PBEsol gives the (001) surface of BaNiSb (P2_13, cubic) (13.6 Å thick) a calculated E_g of 0.0 eV.
evGW0@PBEsol predicts that K3ScH4F2 (P-1, triclinic) has a calculated E_g of 6.8 eV.
r2SCAN+rVV10 predicts that Cs2RbCr3Se6 (Cm, monoclinic) has a calculated E_g of 1.4 eV.
HSE06 gives Mg6Se4TeS (Cm, monoclinic) a calculated E_g of 2.8 eV.